Task: estimate the DFT (r2SCAN) result for In4BiS3 [I4/mmm].
Answer: density 6.444 g cm⁻³, average nearest-neighbor distance 2.804 angstrom, a-axis lattice constant 5.878 angstrom, lattice parameter c 11.40 angstrom and average distance from the S site to its 6 nearest neighbors 2.894 angstrom